Computed values

r²SCAN predicts that fcc Ir(100) with 0.5 ML of Ir adatoms on random lattice sites (mean of 2 samples, 118 Å² surface cell) (remark: not checked against measurements) has a k∥-conserving fraction of electron reflection of 0.28 and an interband reflection probability of electrons of 0.47.